| crystal | system | method | remark | result |
|---|---|---|---|---|
| reaction Ru(CH2CHCHCH2)(PhEt)* → Ru(PhEt)* + CH2CHCHCH2* on Ru(0001) precovered with 7.5 H per nm² | 1.59 nm² cell, PhEt: ethylbenzene | harmonic transition-state theory on RPBE//rev-vdW-DF2 | a bond is so stretched that an adsorbate may be little more than its pieces; the barrier may be far too high, as the path may not begin at the reactant's lowest pose; DFT didn't follow the whole path; may be too fast, as any rise to the separated fragments isn't counted | base-10 logarithm of the forward reaction rate constant in s⁻¹ at 200 °C -2.6; base-10 logarithm of the forward reaction rate constant in s⁻¹ at 300 °C 0.0; base-10 logarithm of the forward reaction rate constant in s⁻¹ at 400 °C 1.8 |
| splitting of SiH₃CH₃* into CH₃* and SiH₃* on the silicon-terminated (110) face of Mo₃Si already carrying 8.9 adsorbed chlorine atoms per square nanometer | slab cell with a surface area of 1.35 nm² | harmonic transition-state theory on r²SCAN+rVV10//rev-vdW-DF2 | the same calculation in rev-vdW-DF2 missed its lab check on clean surfaces' barriers; the layer rearranges into a higher form than its reference, and a lower one may exist | base-10 logarithm of the forward reaction rate constant in s⁻¹ at 200 °C -22.9; base-10 logarithm of the forward reaction rate constant in s⁻¹ at 300 °C -17.3; base-10 logarithm of the forward reaction rate constant in s⁻¹ at 400 °C -13.4; common logarithm of the rate constant of the back reaction in s⁻¹ per site, at 300 °C and unit coverages -0.3; log10 of the reactive sticking coefficient at 300 °C, neglecting site blocking by the layer -29.7 |
| the reaction CH3C(CH2)N* → CH2C(CH2)N* + H* on Ni/Si-terminated NiSi(010) (axes b < a < c) | - | harmonic transition-state theory on rev-vdW-DF2 | this method missed its lab check on barriers | base-10 logarithm of the forward reaction rate constant in s⁻¹ at 200 °C 6.5; base-10 logarithm of the forward reaction rate constant in s⁻¹ at 300 °C 7.5; base-10 logarithm of the forward reaction rate constant in s⁻¹ at 400 °C 8.2; common logarithm of the rate constant of the back reaction in s⁻¹ per site, at 300 °C and unit coverages 6.2 |
| AlHI(a) → AlH(a) + I(a) on the Al-terminated (100) face of NiAl | - | harmonic transition-state theory on RPBE//rev-vdW-DF2 | - | base-10 logarithm of the forward reaction rate constant in s⁻¹ at 200 °C 7.6; base-10 logarithm of the forward reaction rate constant in s⁻¹ at 300 °C 8.4; base-10 logarithm of the forward reaction rate constant in s⁻¹ at 400 °C 9.0; common logarithm of the rate constant of the back reaction in s⁻¹ per site, at 300 °C and unit coverages 4.6 |
| reaction Pt(CH3)3(Cp)* → Pt(CH3)2(Cp)* + CH3* on Pt(111) | - | harmonic transition-state theory on rev-vdW-DF2 | this method missed its lab check on barriers | base-10 logarithm of the forward reaction rate constant in s⁻¹ at 200 °C -0.3; base-10 logarithm of the forward reaction rate constant in s⁻¹ at 300 °C 2.4; base-10 logarithm of the forward reaction rate constant in s⁻¹ at 400 °C 4.2; reactive sticking coefficient at 300 °C (log10) -4.8 |
| elementary step COOH* + * → CO₂* + H* on Rh(100) | - | harmonic transition-state theory on rev-vdW-DF2 | this method missed its lab check on barriers | base-10 logarithm of the forward reaction rate constant in s⁻¹ at 200 °C 4.5; base-10 logarithm of the forward reaction rate constant in s⁻¹ at 300 °C 6.1; base-10 logarithm of the forward reaction rate constant in s⁻¹ at 400 °C 7.3; common logarithm of the rate constant of the back reaction in s⁻¹ per site, at 300 °C and unit coverages 5.6 |
| surface reaction CH₂OH_ads → CHOH_ads + H_ads on C54-type TiSi₂(131) terminated by both Si and Ti atoms (axis convention a < b < c) | - | harmonic transition-state theory on RPBE//rev-vdW-DF2 | - | base-10 logarithm of the forward reaction rate constant in s⁻¹ at 200 °C 2.9; base-10 logarithm of the forward reaction rate constant in s⁻¹ at 300 °C 4.6; base-10 logarithm of the forward reaction rate constant in s⁻¹ at 400 °C 5.8; common logarithm of the rate constant of the back reaction in s⁻¹ per site, at 300 °C and unit coverages 7.6 |
| the reaction CHC(O)O* + O* → CC(O)O* + OH* on Ir(100) | - | harmonic transition-state theory on optB88-vdW//rev-vdW-DF2 | the same calculation in rev-vdW-DF2 missed its lab check on barriers | lg(kf/s⁻¹) at 200 °C, site-normalised, unit coverages 5.8; lg(kf/s⁻¹) at 300 °C, site-normalised, unit coverages 7.0; lg(kf/s⁻¹) at 400 °C, site-normalised, unit coverages 7.9; common logarithm of the rate constant of the back reaction in s⁻¹ per site, at 300 °C and unit coverages 9.1 |
| the reaction Ni(tmeda)Cl* + Al(CH3)3Cl* → Ni(tmeda)(CH3)Cl* + Al(CH3)2Cl* on Al-terminated Ni2Al3(10-11) | tmeda: tetramethylethylenediamine | harmonic transition-state theory on r²SCAN+rVV10//rev-vdW-DF2 | the same calculation in rev-vdW-DF2 missed its lab check on barriers | lg(kf/s⁻¹) at 200 °C, site-normalised, unit coverages -0.8; lg(kf/s⁻¹) at 300 °C, site-normalised, unit coverages 1.5; lg(kf/s⁻¹) at 400 °C, site-normalised, unit coverages 3.2 |
| surface dissociation step CHCNH₂* + * → CHCNH* + H* on Co/Si-terminated CoSi₂(110) | - | harmonic transition-state theory on optB88-vdW//rev-vdW-DF2 | the same calculation in rev-vdW-DF2 missed its lab check on barriers | base-10 logarithm of the forward reaction rate constant in s⁻¹ at 200 °C -0.5; base-10 logarithm of the forward reaction rate constant in s⁻¹ at 300 °C 1.7; base-10 logarithm of the forward reaction rate constant in s⁻¹ at 400 °C 3.3; common logarithm of the rate constant of the back reaction in s⁻¹ per site, at 300 °C and unit coverages 5.0; reactive sticking coefficient at 300 °C (log10) 0.0 |
| H₂O(ads) → OH(ads) + H(ads) on Mo(321) at a Br precoverage of 7.2 nm⁻² | slab cell with a surface area of 1.11 nm² | harmonic transition-state theory on rev-vdW-DF2 | this method missed its lab check on clean surfaces' barriers | base-10 logarithm of the forward reaction rate constant in s⁻¹ at 200 °C 8.8; base-10 logarithm of the forward reaction rate constant in s⁻¹ at 300 °C 9.4; base-10 logarithm of the forward reaction rate constant in s⁻¹ at 400 °C 9.9; common logarithm of the rate constant of the back reaction in s⁻¹ per site, at 300 °C and unit coverages -1.3 |
| cyclo[C(CH₃)(NCH₃)N(CH₃)SiH]* → cyclo[C(CH₃)(NCH₃)N(CH₃)Si]* + H* on Co(0001) | - | harmonic transition-state theory on rev-vdW-DF2 | this method missed its lab check on barriers; no saddle was found on the path | base-10 logarithm of the forward reaction rate constant in s⁻¹ at 200 °C 13.0; base-10 logarithm of the forward reaction rate constant in s⁻¹ at 300 °C 13.0; base-10 logarithm of the forward reaction rate constant in s⁻¹ at 400 °C 13.1; common logarithm of the rate constant of the back reaction in s⁻¹ per site, at 300 °C and unit coverages 9.9 |